DFT results

Formula, Case, Method, Remark, Quadrupole coupling C_Q of ⁷¹Ga [MHz]
amorphous InGaZnO₄, "Ga atom (bonded to 4 O; 2.98 Å from the defect) at an O vacancy holding one H (charge +1; as H on metal; the missing O was bonded to 1 In and 2 Zn; nearest metals Zn at 2.0 Å, In at 2.1 Å, Zn at 2.3 Å, Ga at 2.8 Å and Ga at 3.0 Å)", HSE06 on r2SCAN geometries, such values missed their lab check; a learned potential made the glass, 15.4